Computed values

orthorhombic BeY2O4 [Pnma] by r2SCAN meta-GGA -> VB1–VB2 splitting 0.00 eV
MgP2 [Pna21] by r2SCAN meta-GGA -> VB1–VB2 splitting 0.15 eV